DFT results

r²SCAN run on Ti2Pd3 deposited on SiGe(110) finished: interfacial energy = 0.08 J m-2
r²SCAN run on ScRe2 deposited on H-terminated diamond(111) finished: interfacial energy = 1.37 J m-2
r²SCAN run on NbGa3 deposited on BeTe(001) finished: interfacial energy = 0.93 J m-2
r²SCAN run on Ni3Sb deposited on GaN(000-1) finished: interfacial energy = 1.55 J m-2
r²SCAN run on W deposited on 4H-SiC(000-1) finished: interfacial energy = 2.42 J m-2
r²SCAN run on NbTe2 deposited on β-Ga2O3(001) finished: interfacial energy = 1.11 J m-2
r²SCAN run on PdIn deposited on InAlP2(001) finished: interfacial energy = 0.78 J m-2
r²SCAN run on HfSi2 on Si(001), with segregated Ag finished: interfacial energy = 1.22 J m-2
r²SCAN run on YAu on ZnO(0001) finished: interfacial energy = -4.11 J m-2
r²SCAN run on TiB deposited on CdSe(0001) finished: interfacial energy = 0.53 J m-2
r²SCAN run on TiRu deposited on Si(111) finished: interfacial energy = 0.79 J m-2
r²SCAN run on WIr3 on InAs(001) finished: interfacial energy = 1.33 J m-2
r²SCAN run on Ni2B on 4H-SiC(0001) finished: interfacial energy = 1.77 J m-2
r²SCAN run on NbSi2 deposited on BAs(001) finished: interfacial energy = 1.40 J m-2
r²SCAN run on CoSi2 on Si(111), with segregated N finished: interfacial energy = 0.39 J m-2
r²SCAN run on Na deposited on AlN(0001) finished: interfacial energy = 1.66 J m-2
r²SCAN run on ScB2 deposited on α-Ga2O3(0001) finished: interfacial energy = -3.12 J m-2
r²SCAN run on VGe2 deposited on GaN(0001) finished: interfacial energy = 1.73 J m-2
r²SCAN run on NiSi deposited on 6H-SiC(000-1) finished: interfacial energy = 1.90 J m-2
r²SCAN run on PtSi deposited on CdZnTe2(001) finished: interfacial energy = 0.64 J m-2
r²SCAN run on TiCr2 deposited on ZnO(0001) finished: interfacial energy = -2.36 J m-2
r²SCAN run on HfSi on Si(001), with segregated C finished: interfacial energy = 1.72 J m-2
r²SCAN run on Hf5Ga3 deposited on 3C-SiC(110) finished: interfacial energy = 1.81 J m-2
r²SCAN run on Sc on β-Ga2O3(-201) finished: interfacial energy = -7.78 J m-2
r²SCAN run on TiPt3 deposited on BP(001) finished: interfacial energy = 1.30 J m-2
r²SCAN run on Pt2Sn3 deposited on Ge(111) finished: interfacial energy = 0.65 J m-2
r²SCAN run on TiRh3 on ZnS(001) finished: interfacial energy = 0.48 J m-2
r²SCAN run on PtGe on Ga2AsP(110) finished: interfacial energy = 0.62 J m-2
r²SCAN run on PtSi deposited on Si(110), with Ag segregated at the interface finished: interfacial energy = 0.80 J m-2
r²SCAN run on Ta2Ni deposited on 3C-SiC(001) finished: interfacial energy = 1.65 J m-2
r²SCAN run on La5Si3 on Si(111), with segregated Er finished: interfacial energy = -0.24 J m-2
r²SCAN run on LaB6 on InGaAs2(110) finished: interfacial energy = 1.12 J m-2